First-principles data

Ir2PtCuAl8 in C222, orthorhombic | MACE-MPA-0 (machine-learned potential) (remark: without LO-TO splitting) | highest zone-center phonon frequency 326 cm⁻¹